Simulation summary

| compound | space group | case | functional | remark | substitution energy E_sub [eV] |
|---|---|---|---|---|---|
| Y₂Ru₂BSi₂ | C2/m | Cl at the B position, 1 in 4 | r²SCAN+D3(BJ)-ATM | - | 0.90 |
| CuAu-ordered CuAlS₂ | - | Te at the S position, 1 in 32 | HSE06 | - | 1.42 |
| Al₄Zr₂C₅ | R3̄m | N at the C position (next to 5 Al), 1 in 15 | TM | doubtful: it includes the strain energy of another functional's geometry | -3.33 |
| Sc₅Pt₄Zn | P4/mmm | Au at the Pt position (next to 5 Pt, 8 Sc and 1 Zn), 1 in 16 | MACE-MPA-0 (machine-learned potential) | - | 0.92 |
| ordered Cs₀.₅K₀.₅NaTe | C2/m | Hg at the Na position, 1 in 8 | vdW-DF2 | doubtful: it includes the strain energy of another functional's geometry | 1.81 |
| Cu₂CdSnTe₄ | I4̄2m | Al at the Cd position, 1 in 4 | HSE06 | doubtful: it includes the strain energy of another functional's geometry | 0.49 |
| Sc₆PdSi₂ | P31m | Bi at the Si position, 1 in 6 | r²SCAN | doubtful: the cells may differ in a second way, such as a distortion that only some of them made, so their differences needn't come from the stated change | -0.11 |
| HfTa5C6 | C2/m | Sn substituting for Ta (site 3 of 3), 1 in 15 | OFR2 | doubtful: it includes the strain energy of another functional's geometry | 5.35 |